crystal	symmetry	system	functional	remark	formation energy [eV]
monoclinic ordered Hf$_{1.5}$Zr$_{0.5}$N	C2/m, No. 12	neutral Zr vacancy, 36-atom cell, from the pure elements	rev-vdW-DF2	doubtful: it includes the strain energy of another functional's geometry	3.91
orthorhombic Bi1 Cs1 Na2	Pmmn, No. 59	neutral Cs vacancy, 32-atom cell, from the pure elements	HSE06 hybrid DFT	doubtful: it includes the strain energy of another functional's geometry	1.89
orthorhombic Rh8 Sb2 Zr1	Immm, No. 71	neutral H interstitial, 33-atom cell, from the pure elements	HSE06 hybrid DFT	doubtful: it includes the strain energy of another functional's geometry	-0.48
tetragonal Bi2 Cl1 O4 Yb1	P4/mmm, No. 123	neutral O vacancy, 32-atom cell, from the pure elements	optPBE-vdW	-	-0.17
cubic Bi2 Pd1	Pa$\bar{3}$, No. 205	neutral Pd on the Bi site, 24-atom cell, Bi-rich	GGA-PBEsol	-	1.69
tetragonal Au3 Cr1	I4/mmm, No. 139	neutral Cr vacancy, 32-atom cell, Au-rich	r2SCAN+rVV10	doubtful: it includes the strain energy of another functional's geometry	0.65
monoclinic C3 Si2 Ta1	Cm, No. 8	neutral Ta on the Si site (site 3 of 4), 36-atom cell, from the pure elements	OFR2	doubtful: it includes the strain energy of another functional's geometry	0.71
trigonal Ba3 Na1 O9 Ta2	P$\bar{3}$m1, No. 164	neutral Na on the Ba site (site 1 of 2), 30-atom cell, from the pure elements	rMS-RPBEl	doubtful: it includes the strain energy of another functional's geometry	4.84
tetragonal Nb3 Ni2	I4/mmm, No. 139	neutral Ni on the Nb site (14-fold site), 25-atom cell, Nb-rich	MACE-MPA-0 (machine-learned potential)	-	0.81
ZrTi3CrC5	R3m	neutral C vacancy (site 1 of 5), 40-atom cell, from the pure elements	r2SCAN meta-GGA	doubtful: the cells may differ in a second way, such as a distortion that only some of them made, so their differences needn't come from the stated change	0.96
LaMn2Al2C	P4/mmm	neutral C-on-Al antisite, 24-atom cell, from the pure elements	DFT-LDA	doubtful: it includes the strain energy of another functional's geometry	1.70
cubic Co3 N1 Rh1	Pm$\bar{3}$m, No. 221	neutral Co on the Rh site, 40-atom cell, from the pure elements	GGA-PBEsol	-	-0.07